Calculations on Fe₅Co₂Pt₂Ni (space group No. 99) with SevenNet-l3i5 (machine-learned potential) yield a formation energy from the elements of -0.15 eV/atom. Calculations on ZrTaC₂ (space group No. 164) with DFT (r2SCAN) yield a formation energy from the elements of -0.91 eV/atom. With DFT (r2SCAN), we obtain for KHgPS4 (space group I-4) a formation energy from the elements of -0.57 eV/atom. With OFR2, we obtain for Ru₅Ni₄ (space group No. 139) (remark: doubtful: it includes the strain energy of another functional's geometry) a formation energy from the elements of 0.12 eV/atom. Calculations on C5H13Cl3N2Mg (space group P21) with r2SCAN+D3(BJ) yield a formation energy from the elements of -0.53 eV/atom. With DFT-PBEsol, we obtain for HfCu4Zn (space group F-43m) a formation energy from the elements of -0.17 eV/atom. With SevenNet-l3i5 (machine-learned potential), we obtain for LaCuAg₃Si₂ (space group No. 38) a formation energy from the elements of -0.32 eV/atom. With hybrid DFT (HSE06), we obtain for ordered Ba₀.₅Sr₀.₅ZrO₃ (space group No. 160) (remark: doubtful: it includes the strain energy of another functional's geometry) a formation energy from the elements of -3.45 eV/atom. Calculations on ScTi2MnO6 (space group R3) with DFT-PBEsol (remark: doubtful) yield a formation energy from the elements of -2.88 eV/atom. Calculations on c-Zr3N4 (space group I-43d) with LAK (remark: doubtful: it includes the strain energy of another functional's geometry) yield a formation energy from the elements of -1.68 eV/atom. Calculations on MnFeB8 (space group P2/m) with SCAN+rVV10 yield a formation energy from the elements of -0.18 eV/atom. With PET-MAD-S 1.6 (machine-learned potential), we obtain for VSiSe (space group No. 129) (remark: doubtful: it includes the strain energy of another functional's geometry) a formation energy from the elements of -0.54 eV/atom. Calculations on Ti₄MnCu₃ (space group No. 123) with DFT (r2SCAN) yield a formation energy from the elements of -0.12 eV/atom. With DFT (LDA), we obtain for Ti2Se3Te (space group R3m) (remark: doubtful: it includes the strain energy of another functional's geometry) a formation energy from the elements of -0.92 eV/atom. Calculations on Ta₂V₂Cr₇WMo₄ (space group No. 121) with DFT (r2SCAN) yield a formation energy from the elements of 0.16 eV/atom. Calculations on HfTiCSi (space group Pm) with PET-OMAD-S (machine-learned potential) yield a formation energy from the elements of -0.79 eV/atom. With PET-OMat-S (machine-learned potential), we obtain for MgHf₂Ni₉ (space group No. 123) a formation energy from the elements of -0.39 eV/atom. With DFT-PBEsol, we obtain for TiSi₃C₄ (space group No. 38) a formation energy from the elements of -0.13 eV/atom. With hybrid DFT (HSE06), we obtain for SrCdCr₂O₈ (space group No. 119) a formation energy from the elements of -1.75 eV/atom. With DFT-PBEsol, we obtain for Ta₃Ru₄Zn (space group No. 166) a formation energy from the elements of -0.39 eV/atom. Calculations on C₁₄H₄Se₁₂ (space group No. 2) with rVV10 yield a formation energy from the elements of 0.46 eV/atom. Calculations on SrCd₄Ge₃ (space group No. 123) with hybrid DFT (HSE06) yield a formation energy from the elements of -0.17 eV/atom. Calculations on Nb8Re (space group I4/mmm) with hybrid DFT (HSE06) yield a formation energy from the elements of -0.12 eV/atom. Calculations on Zr6Cr (space group R-3) with DFT (r2SCAN) yield a formation energy from the elements of 0.20 eV/atom. With DFT-PBEsol, we obtain for UCoP₂ (space group No. 129) a formation energy from the elements of -0.82 eV/atom. With PBEsol+D3(BJ), we obtain for ordered AgGaSe₁.₇₅Te₀.₂₅ (space group No. 156) (remark: doubtful: it includes the strain energy of another functional's geometry) a formation energy from the elements of 0.03 eV/atom. With DFT-PBEsol, we obtain for SrPdPt₂O₆ (space group No. 65) a formation energy from the elements of -1.10 eV/atom. With RPA@r2SCAN, we obtain for Hf₂TiN (space group No. 65) a formation energy from the elements of -0.81 eV/atom. Calculations on BaMnAl₆ (space group No. 123) with hybrid DFT (HSE06) (remark: doubtful: it relaxed to a cell whose proportions differ from the given one's by over 8%) yield a formation energy from the elements of -0.10 eV/atom. Calculations on WNbRe₂Te₈ (space group No. 44) with SG4 (remark: doubtful: it includes the strain energy of another functional's geometry) yield a formation energy from the elements of -0.06 eV/atom. With DFT (LDA), we obtain for CrTi₅ZrN₇ (space group No. 160) (remark: doubtful: it includes the strain energy of another functional's geometry) a formation energy from the elements of -2.19 eV/atom. With DFT (r2SCAN), we obtain for LiSeO₄ (space group No. 2) a formation energy from the elements of -1.02 eV/atom.